At the r2SCAN+DMFT at 600 K with a fixed double counting, paramagnetic, with an assumed rate for phonons level, Fe3Ni13 (P-6m2) (remark: sensitive to the assumed scattering) shows a paramagnetic DMFT Seebeck coefficient at 600 K of 31 uV/K.